First-principles data

r2SCAN meta-GGA run on MgTiF6 (magnesium fluorotitanate) [R-3] finished: energy of formation = -3.77 eV per atom
r2SCAN meta-GGA run on TiMnIrPd [P42/mmc] finished: energy of formation = -0.65 eV per atom
GGA-PBEsol run on SnZr2SrBa2O9 [P-3m1] finished: energy of formation = -3.07 eV per atom
MACE-MPA-0 (machine-learned potential) run on Ti2ScPbBa2O9 [P-3m1] finished: energy of formation = -2.90 eV per atom
GGA-PBEsol run on RuInSe4 [P21/c] finished: energy of formation = -0.32 eV per atom
GGA-PBEsol run on Pd10VHf [C2/m] finished: energy of formation = -0.42 eV per atom
RPA@r2SCAN run on InSe (indium(II) selenide) [P63/mmc], input structure: wurtzite (B4) finished: energy of formation = -0.35 eV per atom [experiment: InSe (phase not stated): formation enthalpy = -118 kJ/mol (298.15 K)]
MACE-MPA-0 (machine-learned potential) run on In3AsSb2 [P-3m1], P3m1 configuration, 17% heteroatomic pairs (remark: doubtful: a label or description may not fit the structure that was computed) finished: energy of formation = -0.01 eV per atom
PET-OMAD-S (machine-learned potential) run on GaAlIn8As10 [Cm] finished: energy of formation = -0.22 eV per atom
DFT-LDA run on CoTiGeSi [Pmn21] (remark: doubtful: it includes the strain energy of another functional's geometry) finished: energy of formation = -0.50 eV per atom
HSE06 hybrid DFT run on Fe4Pt3 [R3] finished: energy of formation = -0.40 eV per atom
MACE-MPA-0 (machine-learned potential) run on Mg7SnO8 [R-3m] finished: energy of formation = -2.56 eV per atom